1. Ba₂TaMoO₆ (barium tantalum molybdenum oxide) [Fm-3m]: r²SCAN+U energy of formation -3.11 eV/atom
2. GeSi7C8 [Pmm2]: r²SCAN shear modulus 197 GPa, Young's modulus 457 GPa
3. Zn₂Al₇Zr₂₁N₃₃ (zinc aluminum zirconium nitride) [Cm]: r²SCAN shear modulus 135 GPa, Young's modulus 336 GPa
4. wolframite-type MgMoO₄ [P2/c]: HSE static permittivity 14.8; vs experimental value: MgMoO4 (C2/m): static permittivity 7.07 (ceramic, microwave frequency)
5. Pd-Bi compound PdBi [P6₃/mmc]: r²SCAN, quasi-harmonic to first order mean linear thermal expansion at 300 K by r2SCAN 13.2 10⁻⁶/K, mean linear thermal expansion from 300 to 1000 K by r2SCAN 13.5 10⁻⁶/K, mean Grüneisen parameter at 300 K by r2SCAN 2.14, thermal pressure coefficient at 300 K by r2SCAN 3.88 MPa/K
6. Rb₃BaBi₄O₁₂ (rubidium barium bismuth oxide) [P4/mmm]: r²SCAN+rVV10 volume 15.2 Å³/atom
7. ScHf₂N₃ (scandium hafnium nitride) [P-3m1]: r²SCAN volume 11.5 Å³/atom
8. DyAlB₄ (dysprosium aluminum boride) [P6/mmm]: r²SCAN bulk modulus 184 GPa
9. MgZnAl₂Sb₂Te₂ [P2₁], gap: HSE06, wavelength: 633, thickness: 500: r²SCAN with independent particles and HSE06's gap spread of the onset of absorption between polarisations 0.10 eV, absorption coefficient at 633 nm 0.00 per μm, limiting solar efficiency of a film 500 nm thick 14.2 %, electronic permittivity by independent particles 8.00
10. Tl-Bi compound TlBi₃ [Im-3m]: r²SCAN+rVV10 density 10.52 g/cm³, energy above competing phases 123 meV/atom, cohesive energy 2.39 eV/atom, states at Fermi level 0.74 per eV per atom
11. ZnCrTeO₆ [P4₂nm]: r²SCAN+U calculated band gap 0.44 eV
12. Li₇AlGe₂P₆(11-4) slab [P1]: r²SCAN (remark: may be polar) surface energy 0.60 J/m2